wurtzite AlN (P63mc), Os on Al's site, charge -2, spin 3/2, about C3v symmetry, nucleus: N with 3 Al at 1.83 Å and 1 Os at 2.21 Å, 2.21 Å from the atom with the most spin, mean of 3 alike | PBEsol on HSE06 geometries | isotropic ¹⁴N hfcc 4.54 MHz | ¹⁴N anisotropic hyperfine constant b (A∥ = a + 2b) 0.80 MHz | e²Qq/h (¹⁴N) 1.26 MHz | Voronoi spin population of the atom 0.134 electrons